Compound & Case & Method & Remark & Binding energy to the surface (negative if bound) [eV] \\
\hline
HCOOH/a-InGaZnO4, clean amorphous surface & coverage 0.86 × 10¹⁴ cm⁻², molecular state & RPBE-D3//r2SCAN+rVV10 & not checked against measurements; one small patch, and a learned potential made the glass; at best metastable, as a reacted form is lower in r2SCAN+rVV10 & -1.19 \\